Computed values

r²SCAN+rVV10 predicts that a surface Ru atom (bonded to 9 Ru, and to C of the adsorbate; 1.2 Å below the adsorbate-free surface's top heavy atom) beside the adsorbed product of the step RuCp2 → Ru(C5H5)* + C5H5* on Ru(0001)-p(2×2)-O (θ = 1/4, hcp sites) (surface coverage 0.99 nm⁻²) (remark: the product may have lower forms) has a d_min(Ru–Ru) of 2.56 Å, a Ru-Ru bond length (max) of 2.73 Å and a ruthenium–carbon bond distance to the adsorbate of 2.17 Å.